| crystal | symmetry | case | method | result |
|---|---|---|---|---|
| Ag18RuN6Se5O18 | P3 | - | r2SCAN meta-GGA | shear modulus G 10 GPa; Young's modulus of elasticity 29 GPa |
| Cd24Be7SnO32 | Cm, #8 | - | HSE06 hybrid DFT | net magnetic moment μ 0.00 Bohr magnetons per atom |
| Cu2HgIn2S5 | Cm, #8 | - | the study of doping limits (r2SCAN+rVV10, against HSE06's band edges) | EC − EF at the n-type doping limit 0.18 eV; p-type dopability limit above the valence band edge 0.11 eV; lower of the n-type and p-type doping limits 0.11 eV |
| Hf3OsCu2 | P-3m1, #164 | (11-20) slab | DFT (PBEsol) | specific surface energy 2.04 J m⁻² |
| Mg2SiSe4 | Pnma | - | r2SCAN meta-GGA | net magnetic moment μ 0.00 Bohr magnetons per atom |
| Sr3MoO6 | R-3, #148 | - | r2SCAN+rVV10 | net magnetic moment μ 0.00 Bohr magnetons per atom |
| SrGe(PO4)2 | C2/m | - | HSE06 hybrid DFT | calculated band gap 6.52 eV |
| La6As5Se | C2/m | (10-1) surface | DFT (PBEsol) | specific surface energy 0.66 J m⁻² |
| KLaSi(CN2)4 | P2_12_12, #18 | - | HSE06 hybrid DFT | calculated band gap 5.29 eV |
| Ca2AlTaO6 | P2_1/c, #14 | - | HSE06 (on a learned potential's structures, which DFT didn't relax again where its forces were small, with any size correction from that potential's own relaxations, and in HSE06's lattice) | HSE06 migration barrier of interstitial Cu along the lowest-energy path 0.809 eV |
| IrSi3P3 | P1 | - | r2SCAN+rVV10 | shear modulus G 104 GPa; Young's modulus of elasticity 253 GPa |
| CaGa(HAsO4)(AsO4)·2H2O | P2_1, #4 | (001) slab | r2SCAN+rVV10 | specific surface energy 0.83 J m⁻² |
| Ca3TiO5 | I4/mcm | - | r2SCAN+rVV10 | V/N 12.9 Å3/atom |
| Pt3GeBi5 | P31m, #157 | - | optB86b-vdW | formation energy -0.22 eV/atom |
| AgPtO2 | P2/m, #10 | - | HSE06 hybrid DFT | calculated Eg^dir 1.93 eV |
| Cs2GeO2 | P-1 | - | HSE06 hybrid DFT | calculated Eg^dir 2.60 eV |
| brannerite-type CdV2O6 | C2/m, #12 | (10-1) slab | r2SCAN+rVV10 | valence band maximum below the vacuum level 7.40 eV |
| Sr8Al12PoO24Se | P-43m, #215 | - | HSE06 hybrid DFT | formation energy -3.08 eV/atom |
| MgNb2Ru3 | P4/mmm, #123 | - | r2SCAN meta-GGA | formation energy -0.36 eV/atom |
| Zr5ZnSb3 | P63/mcm | (10-10) surface | RPBE | nitrogen adsorption energy calculated with the RPBE functional -1.67 eV |
| Sc2RuZn3 | R-3m, #166 | (01-12) slab | r2SCAN meta-GGA | specific surface energy 1.63 J m⁻² |
| AgMg2InSe4 | Cm, #8 | S interstitial defect | the study of a defect (r2SCAN+rVV10, against HSE06's band edges) | defect formation energy at mid-gap under the most favorable growth conditions 1.56 eV; interstitial formation energy at mid-gap (elemental reference) 1.05 eV |
| Ca3GaAs3 | Pnma | (100) surface | r2SCAN+rVV10 | valence band maximum below the vacuum level 3.45 eV |
| Na2Ti2Sb2O | I4/mmm, #139 | - | r2SCAN+rVV10 | crystal density 4.71 g/cm^3; E_hull (compound itself excluded from the hull) -42 meV per atom; E_coh per atom 4.20 eV/atom; density of states at the Fermi level 0.14 per eV per atom |